Crystal; Symmetry; Case; Functional; Remark; Result
ordered Zn0.5Cd2.5BeS2Te2; No. 8; -; PBE0; doubtful: it includes the strain energy of another functional's geometry; formation energy referenced to the Pm phases of Cd3BeS2Te2 and Zn3BeS2Te2 -9.269 meV atom⁻¹
3R-silver indium oxide; -; Rh substituting for In (Rh_In), site fraction 1/7; PBEsol; -; substitution energy E_sub 2.0 eV
A15 Nb3Rh; -; Ta substituting for Nb (Ta_Nb), site fraction 1/24; HSE06; -; DOS within ~0.4 eV of E_F 0.553 states/eV per atom
ScCuSe2; -; (110) film, about 11 Å thick (on the ordered crystal's own axes), with S for the outermost Se; PBEsol; -; electron affinity 4.2 eV